First-principles data

r²SCAN run on fergusonite YNbO4 [C2/c] finished: density ρ = 5.53 g/cm³, energy relative to competing phases = -113 meV/atom, cohesive energy Ec = 7.12 eV atom⁻¹ [measured: density = 5.57 g/cm³ (β-fergusonite, calculated from cell)]
r2SCAN with HSE06 band edges run on Y on a-ZrO2 (remark: a learned potential made the glass; doubtful) finished: EF − Ev at the interface = 4.34 eV
r2SCAN+rVV10 with HSE06 band edges run on orthorhombic LaAsTe(101) on a cubic InP(100) substrate finished: valence band offset Ev(film) − Ev(substrate) = 0.397 eV, conduction band offset Ec(film) − Ec(substrate) = -0.530 eV
r2SCAN+rVV10 run on tetragonal Ca4Sb2O(001)/rhombohedral AlF3(10-14) junction finished: ideal work of separation (W_sep) = 0.798 J/m^2, minimum atom–atom distance between film and substrate = 2.20 angstrom, interface dipole barrier = -2.84 eV
r2SCAN+rVV10 with HSE06 band edges run on monoclinic CuNbO3(110) on a monoclinic Y2SiO5(10-1) substrate finished: valence band offset Ev(film) − Ev(substrate) = 2.13 eV, conduction band offset Ec(film) − Ec(substrate) = -2.19 eV
r2SCAN+rVV10 run on tetragonal YSi2(103)/zircon-type ZrSiO4(110) junction finished: minimum atom–atom distance between film and substrate = 1.82 angstrom, interface dipole barrier = -0.224 eV
r2SCAN+rVV10 run on trigonal Er2O2Se(0001)/hexagonal ZnO(0001)A junction finished: ideal work of separation (W_sep) = 2.01 J/m^2, minimum atom–atom distance between film and substrate = 1.99 angstrom, interface dipole barrier = -1.05 eV
r²SCAN run on Mo–InP(001) interface finished: γ_int = 0.707 J/m^2
r2SCAN+rVV10 run on cubic BaO(100)/cubic GaAs(100) junction, fit 2 finished: ideal work of separation (W_sep) = 1.19 J/m^2, minimum atom–atom distance between film and substrate = 1.91 angstrom, interface dipole barrier = -2.77 eV
r2SCAN+rVV10 with HSE06 band edges run on zircon-type TbVO4(100) on a tetragonal ZrO2(101) substrate (remark: 4f levels left out) finished: valence band offset Ev(film) − Ev(substrate) = 0.0921 eV, conduction band offset Ec(film) − Ec(substrate) = -1.14 eV
r2SCAN+rVV10 run on Au(001) on LaOBr(001) (matlockite structure) (remark: this method failed a lab check: a work of adhesion's change between two substrates) finished: separation work = 0.430 J/m^2, adhesion energy Wad (capped at twice the metal's surface energy) = 0.425 J/m^2, contact angle = 134 °
r²SCAN run on Y4AlN3 [P63/mmc], (0001) facet finished: E_surf = 1.63 J/m^2
r2SCAN+rVV10 run on Ru(0001)/BaO(001) (rock salt structure) (remark: this method failed a lab check: a work of adhesion's change between two substrates) finished: separation work = 0.950 J/m^2, adhesion energy Wad (capped at twice the metal's surface energy) = 0.949 J/m^2, contact angle = 135 °
r2SCAN+rVV10 run on cubic BaO(100)/tetragonal BaZrN2(001) junction finished: ideal work of separation (W_sep) = 0.501 J/m^2, minimum atom–atom distance between film and substrate = 2.83 angstrom, interface dipole barrier = -0.130 eV
r2SCAN+rVV10 run on orthorhombic NiSi(001)/rhombohedral Ba2PCl(10-14) junction, fit 2 finished: minimum atom–atom distance between film and substrate = 2.22 angstrom, interface dipole barrier = 2.17 eV
r2SCAN+rVV10 run on P4/nmm PrOI(001) on R-3m RbNdS2(10-14) finished: ideal work of separation (W_sep) = 0.220 J/m^2, minimum atom–atom distance between film and substrate = 3.74 angstrom, interface dipole barrier = 0.0428 eV
r2SCAN+rVV10 with HSE06 band edges run on P21/c La2Si2O7(001) on P42/mnm GeO2(101) finished: valence band offset Ev(film) − Ev(substrate) = -0.513 eV, conduction band offset Ec(film) − Ec(substrate) = 2.69 eV
r2SCAN+rVV10 run on bcc Ta(110)/orthorhombic LiB3O5(100) junction finished: minimum atom–atom distance between film and substrate = 2.06 angstrom, interface dipole barrier = 1.06 eV
r2SCAN+rVV10 run on CsCl-type HoHg(110)/CsCl-type TbZn(110) junction finished: ideal work of separation (W_sep) = 2.48 J/m^2, minimum atom–atom distance between film and substrate = 3.10 angstrom, contact potential difference = 0.106 eV
r2SCAN+rVV10 run on α-Pt2Si(112)/Heusler Co2FeSi(110) junction finished: ideal work of separation (W_sep) = 3.96 J/m^2, minimum atom–atom distance between film and substrate = 2.42 angstrom, contact potential difference = 0.438 eV
HSE06 with spin-orbit coupling where it matters, at 300 K run on SrGa2Si2O8 [Pnma], carriers: electrons finished: m*_DOS,e (HSE06) = 0.46 m_0
r2SCAN+rVV10 with HSE06 band edges run on Pm-3m NdCd(110) on P213 FeSi(110) (remark: this method failed a lab check: a barrier's change between two metals on one substrate; 4f levels left out) finished: Ec − EF at the interface = 0.797 eV, EF − Ev at the interface = 0.659 eV
r²SCAN run on YTaN2 [Pnma], (110) facet finished: E_surf = 1.81 J/m^2
r2SCAN+rVV10 run on orthorhombic SrSn(010)/trigonal Ni2In3(0001) junction, fit 3 finished: ideal work of separation (W_sep) = 1.03 J/m^2, minimum atom–atom distance between film and substrate = 3.08 angstrom, contact potential difference = -2.34 eV
r2SCAN+rVV10 with HSE06 band edges run on perovskite GdGaO3(001) on a tetragonal CuInS2(110) substrate (remark: 4f levels left out) finished: valence band offset Ev(film) − Ev(substrate) = -2.38 eV, conduction band offset Ec(film) − Ec(substrate) = 2.25 eV
r2SCAN+rVV10 with HSE06 band edges run on Fm-3m NaF(100) on F-43m CdSe(110) finished: valence band offset Ev(film) − Ev(substrate) = -3.96 eV, conduction band offset Ec(film) − Ec(substrate) = 3.49 eV
r2SCAN+rVV10 with HSE06 band edges run on cubic ZnSe(111)B on a SnSe(100) [Pnma] substrate, fit 2 finished: valence band offset Ev(film) − Ev(substrate) = -0.414 eV, conduction band offset Ec(film) − Ec(substrate) = 0.944 eV
HSE06 with r2SCAN's spin-orbit shift run on vertical GeI2/MoSe2 heterostructure of monolayers finished: theoretical energy gap of the bottom layer = 1.79 eV, theoretical energy gap of the top layer = 2.66 eV
r2SCAN+rVV10 run on antifluorite K2S(111)/hexagonal MoSe2(0001) junction, fit 2 finished: ideal work of separation (W_sep) = 0.253 J/m^2, minimum atom–atom distance between film and substrate = 3.29 angstrom, interface dipole barrier = -1.44 eV
r2SCAN+rVV10 run on rock-salt InTe(110)/chalcopyrite CuAlTe2(110) junction finished: minimum atom–atom distance between film and substrate = 2.64 angstrom, interface dipole barrier = -0.256 eV
r2SCAN+rVV10 with HSE06 band edges run on I-42d AgAlSe2(101) on Pnma Sb2Se3(100) finished: valence band offset Ev(film) − Ev(substrate) = -0.0218 eV, conduction band offset Ec(film) − Ec(substrate) = 0.950 eV
r2SCAN+rVV10 with HSE06 band edges run on tetragonal KN3(100) on a hexagonal CdS(10-10) substrate finished: valence band offset Ev(film) − Ev(substrate) = -0.720 eV, conduction band offset Ec(film) − Ec(substrate) = 2.61 eV